First-principles data

the aqueous cleavage of the W-N bond of WO2(OH)-NHWO2OH (a cluster model of the oxidised surface of a nitride of W) by HF with H3O⁺, 3 further explicit waters, etchant at 1 mol/L, its parts already together, a path on which the metal first binds the new group | r²SCAN-D4/SMD//B3LYP-D4 (remark: this method missed its lab check; includes the metal's uptake of water; the metal may hold too few waters; forms with a further bridge, which can be much lower, were left out) | Gibbs free energy of the reactant complex relative to the separated reactants at 25 °C -32.1 kJ/mol | Gibbs free energy of the first transition state (W-F bond formation and H transfer) relative to the separated reactants at 25 °C -31.1 kJ/mol | Gibbs free energy change from the separated reactants to the bond-intact intermediate bearing a new non-water ligand on the metal center at 25 °C -66.8 kJ/mol | Gibbs energy at 25 °C of the second transition state, where the tungsten–nitrogen bond breaks, referenced to infinitely separated reactants -44.1 kJ/mol | G<sub>rel</sub> of the product complex (25 °C, reference: infinitely separated reactants) -137.2 kJ/mol
hydroxyl-covered wurtzite-type ZnO(0001) with 5.6 bridged OH groups per nm², band of the antisymmetric Si-C stretch of CH3 bonded to Si (mixed with the rock of CH3 bonded to Si; 2 modes per cell) at the reacting site after the step O-H* + SiMe3(NMe2) → O-SiMe3* + HNMe2, cell covering 1.1 square nanometres | GGA-PBEsol (remark: such values missed their lab check in r2SCAN+rVV10; the slab has an unscreened polarization field; the product may have lower forms) | intensity-weighted harmonic frequency ΣI_iω_i/ΣI_i 644 cm-1
gaseous Ge(OH)(OtBu), name: (tert-butoxo)(hydroxo)germanium | binary-encounter-Bethe (BEB) theory on Hartree-Fock orbitals with an ωB97M-V threshold (remark: this method missed its lab check) | peak value of the total electron ionisation cross-section Q<sub>ion</sub> 16.3 Å²
rutile germania, antimony–vacancy complex (SbGe–VO), charge +1, atom: O with 2 Ge at 1.86 Å and 1 Sb at 2.03 Å, 2.0 Å from the defect | r²SCAN (remark: the vacancy's electrons may be shared out unevenly) | ground-state Bader charge of O -1.29 e | Δq<sub>Bader</sub>(O) relative to the pristine bulk 0.00 e
gallium(III) arsenide (GaAs), arsenic interstitial (As<sub>i</sub>), μ<sub>tot</sub>(q = 0) = 1 μB, μ<sub>tot</sub>(q = -1) = 0 μB, q = 0 in a metastable atomic configuration | HSE | acceptor ionization energy (0/-1) 0.92 eV | transition level ε(0/-1) measured down from the CBM 0.43 eV
4H-silicon carbide, arsenic–fluorine complex (AsSi–FC), 4H polytype, charge +1, spin 1/2, on the hexagonal site of Si and the quasi-cubic site of C, about C1 symmetry, nucleus: Si with 4 C at 1.88 to 1.90 Å, 2.96 Å from the atom with the most spin | r²SCAN on HSE06 geometries | Voronoi spin population of the atom 0.024 electrons
diamond-cubic Ge (Fd-3m), N on Ge's site next to interstitial O, at the measured lattice, charge 0, spin 1/2, about C1 symmetry, nucleus: Ge with 4 Ge at 2.45 Å, 4.03 Å from the atom with the most spin, the higher in isotropic coupling's size of 2 such | PBEsol on HSE06 geometries | Voronoi spin population of the atom 0.032 electrons
MoOCl<sub>4</sub> adsorbed on the Mo(321) surface precovered with 7.2 × 10^14 CH<sub>3</sub>/cm², 1.11 nm² of surface per periodic cell | r²SCAN+rVV10//rev-vdW-DF2 (remark: the same calculation in rev-vdW-DF2 missed its lab check on clean surfaces; the layer rearranges into a higher form than its reference, and a lower one may exist; it may split as it lands; the search may have missed a lower arrangement of the layer) | weakening of adsorption relative to the clean surface (positive if weaker) 3.79 eV
additional iridium atom in the amorphous La<sub>2</sub>O<sub>3</sub> matrix, q = +2, midgap Fermi level, mean over the most stable site in each supercell | r²SCAN+rVV10 on r²SCAN geometries (remark: not checked against measurements; a learned potential made the glass; the glass settled further in some cells) | incorporation energy with respect to bulk Ir 1.44 eV | solution energy relative to an isolated Ir atom -6.14 eV
adsorbate-free Ir(111), band of the rock of CH3 bonded to C (mixed with the twist of CH2 bonded to C and Ir; twist of CH2 bonded to C and Zn; the highest in wavenumber of 3 such; 2 modes per cell) at the reacting site after the step ZnEt2 → ZnEt* + Et*, cell covering 1.0 square nanometres | GGA-PBEsol (remark: not checked against measurements; the product may have lower forms) | absolute IR intensity A per cell (E-field perpendicular to the surface) 0.0 km/mol
bare Pt(111) substrate, ordered monolayer of the alcohol C10H5F17O (R-OH → RO* + ½ H2, R = 1H,1H,2H,2H-perfluorodecyl), surface density 3 molecules per nm², 1 in each cell | r²SCAN+rVV10 on rev-vdW-DF2 geometries (remark: not checked against measurements) | average reaction energy per adsorbate (uncoated surface and gas as reference, negative = favourable) -0.47 eV | work function Φ of the uncoated substrate 5.84 eV
silicon (Si), platinum–sulfur complex (PtSi–SSi), charge 0, spin 1, about C3v symmetry, nucleus: Si with 4 Si at 2.36 Å, 3.8 Å from the atom with the most spin, mean of 6 alike | DD-PBE0 on HSE06 geometries (remark: the ground state is unsure; sensitive to the k-mesh; rough, as it's sensitive to the k-mesh; the isotropic part lacks core polarization) | Si-29 contact hyperfine constant -19.9 MHz | anisotropic part b of the silicon-29 hyperfine interaction (where A∥ = a + 2b) -1.79 MHz
gas-phase ion-pair formation e⁻ + BMe2(NiPr2) → BMe(NiPr2)⁺ + CH3⁻ + e⁻ | ωB97M-V//ωB97X-D3(BJ) (remark: not checked against measurements) | thermochemical onset at 0 K 9.32 eV
Cu (Fm-3m), ordered alloy with W on 1 of 16 Cu sites, neutral Cu15W cell of symmetry Im-3m | r²SCAN (remark: good to about 1 Å³) | solute-induced change in volume ΔV per atom of tungsten, referenced to the pure matrix 5.7 Å³
β-silicon nitride, boron–germanium complex (BSi–GeSi), charge 0, spin 1/2, about Cs symmetry, nucleus: N with 1 B at 1.58 Å and 2 Si at 1.73 Å, 2.59 Å from the atom with the most spin, mean of 2 alike | r²SCAN on HSE06 geometries | C<sub>Q</sub>(¹⁴N) -2.44 MHz | Voronoi spin population of the atom 0.033 electrons
amorphous InGaZnO<sub>4</sub> (a-InGaZnO<sub>4</sub>), O atom (bonded to 3 In and 1 Zn; 2.69 Å from the defect) at an O vacancy holding one H (charge -1; as H on metal; the missing O was bonded to 3 In and 1 Zn; nearest metals In at 2.1 Å, In at 2.1 Å, In at 2.4 Å, Zn at 2.4 Å and Zn at 3.0 Å) | HSE06 on r²SCAN geometries (remark: such values missed their lab check; a learned potential made the glass; it may ionize in a larger cell; metals trap two of the electrons, and in HSE06 such forms are almost never as stable as charge +1) | electric quadrupole coupling constant C_Q of the O-17 nucleus 2.38 MHz